Calculated properties

Formula; Symmetry; System; Functional; Remark; Result
carbon–iron neutral-atom pair in isolation; -; lowest state found, referenced to the free atoms; scalar-relativistic r²SCAN; not checked against measurements; pair interaction energy at an interatomic distance of 1.4 Å -3.748 eV
free-standing α-Al2O3(0001) thin film (corundum, R-3c, 8 cation layers); -; indexed with a = 4.8 Å, b = 4.8 Å, c = 13.0 Å, clean slab biaxially strained by -2%; one-shot HSE06 on r²SCAN+rVV10 orbitals and geometries; not checked against measurements; "γ_surf (mean of both faces, relative to the equally strained crystal) 2.0 J/m2; energy relative to the bulk α (corundum, R-3c) phase without strain 330.7 meV per cation; energy of the equally strained crystal that it was cut from relative to the bulk α (corundum, R-3c) phase without strain 36.8 meV per cation"
clean hexagonal La2O3(0001); -; "Cl atom (in ClMoO2; bonded to Mo) of the adsorbed product of the step MoO2Cl2 → MoO2Cl* + Cl*, surface coverage 0.83 nm⁻²"; r²SCAN on r²SCAN+rVV10 geometries; the product may have lower forms; Bader effective charge of chlorine in the ground state -0.52 e
free-standing (100) film of 8 cation layers cut from body-centred tetragonal (P42/mnm) GaN; -; Miller indices referred to a 5.5 × 5.5 × 3.2 Å cell, clean surface; r²SCAN+rVV10; "not checked against measurements; the k-mesh can miss a band edge"; "ionisation energy (mean of both faces) 5.85 eV; electron affinity averaged over both surfaces 3.62 eV; theoretical energy band gap (counting any surface states) 2.2 eV"
single Ru impurity atom in fluorosilicate glass (FSG) (SiOF) with 7% F; -; charge q = +3, EF − E_VBM = Eg/2, mean of the per-cell minimum-energy sites; PBEsol on r²SCAN geometries; "not checked against measurements; the glass is a bond-switching model"; "heat of solution relative to bulk Ru 11.31 eV; solution energy relative to an isolated Ru atom 3.54 eV"
gas-phase reaction YCp2(OEt) → YCp2 + OEt; -; -; a collision-limit estimate on ωB97M-V//PBE0-D3(BJ); not checked against measurements; "upper-bound log10 k(p→∞) at 200 °C, with k in s⁻¹ -33.6; upper-bound log10 k(p→∞) at 300 °C, with k in s⁻¹ -24.3; upper-bound log10 k(p→∞) at 400 °C, with k in s⁻¹ -17.7"
Mg-substituted m-phase ZrO2 (P21/c) with a Mg cation fraction of 3.12% and a compensating O-vacancy fraction of 1.56%; -; zero external stress, random alloy modelled by one Zr31MgO63 SQS; r²SCAN+rVV10; -; "mass per unit volume 5.715 g/cm³; effective polar phonon frequency 350 cm-1"
non-crystalline InGaZnO4; -; "O atom (bonded to 3 In and 1 Ga; 3.13 Å from the defect) at interstitial H (charge -1; as H on metal; nearest metals Zn at 1.7 Å, Ga at 1.7 Å, Ga at 3.1 Å, In at 3.4 Å and In at 3.4 Å)"; LAK on r²SCAN geometries; "such values missed their lab check; a learned potential made the glass; usually not the lowest form at this charge; includes a lasting rearrangement of the glass; the sign means little, as η is near 1"; C_Q (e²qQ/h) of ¹⁷O -3.68 MHz
Si; -; substitutional Cr impurity (Cr_Si), charge 0, spin 1, about Td symmetry, nucleus: Si with 3 Si at 2.35 Å and 1 Cr at 2.44 Å, 2.44 Å from the atom with the most spin, mean of 4 alike; r²SCAN on HSE06 geometries; may be spin-contaminated; Voronoi atomic spin population ρ -0.154 electrons
amorphous mixed oxide of indium, gallium and zinc in the atomic proportions 2:1:1; -; "In atom (neighbours O at 2.08, 2.15, 2.21, 2.21, 2.23 and 2.37 Å; nearest metal In at 3.04 Å; 2.6 Å from the defect) at interstitial H (charge +1; as a hydroxyl; nearest metals Ga at 2.5 Å, In at 2.6 Å, In at 2.6 Å, Zn at 2.8 Å and In at 2.9 Å)"; r²SCAN; "such values missed their lab check, which had only other elements; a learned potential made the glass"; "nuclear quadrupole interaction constant C_Q(¹¹⁵In) -206 MHz; quadrupolar asymmetry parameter ηQ 0.54"
GeAsSe; Pnna; Se-site H (H_Se); r²SCAN+rVV10 with HSE06 band edges; this method missed its lab check; "transition level ε(0/+) measured from the VBM 0.97 eV; transition level ε(0/+) measured down from the CBM 1.30 eV; transition level ε(-/0) measured from the VBM 1.26 eV; transition level ε(-/0) measured down from the CBM 1.01 eV"
a shorted capacitor of polar (Pca21) Hf0.5Zr0.5O2 (001) between Ti-ended TiN(111) electrodes; -; 8 cation planes thick, ordered alloy, rock-salt TiN strained to fit the film, abrupt single-domain model, polarization counted from cubic fluorite, at the interface that the polarization points toward; r²SCAN+rVV10; "not checked against measurements; the film became distorted at an interface; the film reconstructed here"; "number of contacts per unit area between film Zr and electrode Ti atoms 12.6 per nm²; shortest Zr(film)–Ti(electrode) distance 2.87 angstrom; ⟨d⟩ of Zr(film)–Ti(electrode) contacts 3.31 angstrom"
Cl⁻ production by DEA to gas-phase SiHClI with SiHI as the neutral fragment; -; -; CCSD(T)//ωB97X-D3(BJ); not checked against measurements; thermodynamic threshold energy at 0 K -0.28 eV
gas-phase reaction Sn(OEt)4 → Sn(OH)(OEt)3 + C2H4; -; -; PBE0-D3(BJ); not checked against measurements; "heat of reaction at 298 K (ΔH, negative if exothermic) 69.3 kJ/mol; molar reaction entropy Δ_rS_m at 298 K and 1 bar 175 J/(mol K)"
α-cristobalite SiO2 (101) with silanol number αOH = 4.9 nm⁻² (single silanols); -; "N atom (in C10H31N5Ta; bonded to 2 C and Ta; one of 4 alike) of reacted Ta(NMe2)5 (turned into C10H31N5Ta (with H from the slab, on O)), surface coverage 0.61 nm⁻²"; HSE06 ΔSCF on r²SCAN+rVV10 geometries; "not checked against measurements; other products may be lower"; core-level N 1s binding-energy shift (relative to N bonded to 2 C and Ta in gaseous Ta(NMe2)5, the mean over its unlike such atoms) 0.36 eV
reaction Rh(EtCp)* + O* → Rh(cyclo[C(CHCH3)CHCHCHCH])* + OH* on Rh(111); -; -; optB88-vdW//rev-vdW-DF2; "the same calculation in rev-vdW-DF2 missed its lab check; the barrier may be too low, as DFT didn't follow the whole path"; ETS − EIS, with the reactants adsorbed separately as the initial state 1.06 eV
clean W(110); -; "reaction MoO2Cl2 → MoO2Cl* + Cl* at a full inhibitor layer of butanethiol (bound by BuSH → C4H9* + S* + ½ H2; 2.7 per nm²), less one molecule per cell,, in-plane cell area 1.48 nm², pressure of the gas 10 Pa"; transition-state theory on rev-vdW-DF2//r²SCAN+rVV10; "not checked against measurements; an upper limit; with estimated vibrations"; "log10 of the net rate per site in s⁻¹ at 250 °C, for this reaction in the absence of competing ones 4.2; log10 of the net rate per site in s⁻¹ at 400 °C, for this reaction in the absence of competing ones 4.2; log10 of the net rate per site in s⁻¹ at 550 °C, for this reaction in the absence of competing ones 4.1"
HfZrO4; P-1; As on Zr's site, an ordered alloy, with the pure elements as reservoirs; r²SCAN with HSE06 band edges; not checked against measurements; "E_form (EF at midgap) 8.28 eV; favored charge state for the Fermi level at the gap center -1 e"
gas-phase dissociation InMe2(NCO) → InMe2 + NCO; -; -; r²SCAN-D4//ωB97X-D3(BJ); not checked against measurements; ΔE_diss(0 K) 4.02 eV
aqueous-phase reaction of F⁻ with SiF3-SiH3 (Si cluster model) that breaks the Si-Si bond; -; 3 additional explicit water molecules, 1 M etchant, associative mechanism; r²SCAN-D4/SMD//B3LYP-D4; "this method missed its lab check; no saddle was found, so a constrained structure stands in for it; in ωB97M-V/SMD it lies below a neighboring minimum, so is no barrier from that side"; activation free energy from the separated reactants to the first transition state (Si–F bond formation) at 25 °C 28.5 kJ/mol
m-ZrO2(-111) fluorinated to 18.0 F per nm²; -; reaction Zr(CH3)* + 3 F* → Zr vacancy + ZrF3(CH3)(g) at a top Zr atom (originally bonded to already come out onto the surface, 6.4 Å from its site, and has 6 F), with surface reconstruction, 1.33 nm² surface cell; RPBE//r²SCAN+rVV10; "not checked against measurements; includes a rearrangement of the surface; the surface has many rebuilt forms, and lower ones may exist; the surface is metastable, as it has a lower form"; desorption energy of the volatile etch product -1.16 eV
Se interstitial impurity inside a free-standing trigonal-prismatic (2H) WSe2 monolayer; -; -; dielectric-dependent range-separated hybrid r²SCAN; "the same atoms are lower as another defect; such values missed their lab check"; "transition level ε(-/0) measured from the VBM 1.99 eV; transition level ε(-/0) measured down from the CBM 0.59 eV; Fermi-level position of the 0/-1 charge-state transition, with the vacuum level as zero -3.78 eV"
the aqueous cleavage of the Si-N bond of Si(CH3)(NH2)2-NHSiH3 (a cluster model of SiCN) by HF2⁻; -; 3 further explicit waters, etchant at 1 mol/L, associative path; PBE0-D3(BJ)/SMD//B3LYP-D4; this method missed its lab check; G(product complex) − G(separated reactants) at 25 °C -6.2 kJ/mol
amorphous mixed oxide of indium, gallium and zinc in the atomic proportions 3:1:2; -; "In atom (bonded to 5 O; to 6 O without the defect; 2.41 Å from the defect) at interstitial H (charge -1; as a hydroxyl; nearest metals In at 2.3 Å, In at 2.4 Å, In at 2.4 Å, In at 2.8 Å and In at 2.9 Å)"; LAK on r²SCAN geometries; "such values missed their lab check, which had only other elements; a learned potential made the glass; it may ionize in a larger cell; metals trap two of the electrons, and in HSE06 such forms are almost never as stable as charge +1"; nuclear quadrupole interaction constant C_Q(¹¹⁵In) 212 MHz